First-principles data

Formula	Space group	Case	Functional	Remark	Result
tetragonal CuPd2Sc	I4/mmm, No. 139	(100) facet, 6.0 Å thick film	HSEsol	doubtful	density of states within about 0.2 eV of the Fermi level 0.293 states/eV per atom
monoclinic FeSSe	P2_1/c, No. 14	-	PET-OMat-S (machine-learned potential)	without LO-TO splitting	top optical phonon 386 cm-1